Simulation summary

When LiHg2InSe2S2 [P-4] (+2% biaxial strain in the (001) plane) is calculated with mBEEF, the computed minimum direct band gap is 1.065 eV.